amorphous InGaZnO4 with 6.9 OH groups/nm², Ga atom (in Cl2Ga; bonded to 2 Cl, and to 2 O of the surface) of reacted GaCl3 (split into Cl2Ga (on O) and Cl (on Zn)), adsorption density 0.86 nm⁻²; r²SCAN+rVV10 (remark: one small patch, and a learned potential made the glass; the surface is metastable, as it has a lower form; other products may be lower); minimum bond distance r_min(Ga–Cl): 2.12 Å; longest Ga–Cl bond length: 2.17 Å; shortest adsorbate–surface Ga–O distance: 1.87 Å; longest Ga–O bond length to the surface: 1.90 Å; vertical distance above the highest heavy atom of the adsorbate-free surface: 0.5 Å